First-principles data

O vacancy near the interface of Al2O3 on cation-terminated In0.5Ga0.5As(001), 4.5 Å into the amorphous Al2O3 from interface 2, the lower cation-terminated (001) face of In0.5Ga0.5As against Al2O3, at a site bonded to 3 Al by HISS (remark: one site in one model; one charge is only metastable; the same calculation in HSE06 missed its lab check) -> +1/0 trap level above the In0.5Ga0.5As valence band edge 2.34 eV